{"compound": "gas-phase EI fragmentation pathway NbO(OH)2 + e⁻ → [NbO(OH)]⁺ + OH + 2e⁻", "method": "CCSD(T)//ωB97X-D3(BJ)", "remark": "not checked against measurements; some of this molecule's thresholds have a large triples correction", "thermodynamic energy threshold E_thr at 0 K [eV]": 12.69}
{"compound": "gas-phase dissociative electron attachment e⁻ + BMeF2 → BMeF⁻ + F", "method": "CCSD(T)//ωB97X-D3(BJ)", "remark": "not checked against measurements", "thermodynamic energy threshold E_thr at 0 K [eV]": 6.99}
{"compound": "gas-phase dissociative ionization e⁻ + GaCl(NMe2) → GaCl + NMe2⁺ + 2 e⁻", "method": "PBE0-D3(BJ)//ωB97X-D3(BJ)", "remark": "not checked against measurements; a ground state's spin is unsure; the ion is taken intact, though it has a lower isomer", "thermodynamic energy threshold E_thr at 0 K [eV]": 9.50}
{"compound": "the gas-phase dissociative electron attachment e⁻ + TeHF → TeF + H⁻", "method": "PBE0-D3(BJ)//ωB97X-D3(BJ)", "remark": "not checked against measurements", "thermodynamic energy threshold E_thr at 0 K [eV]": 1.98}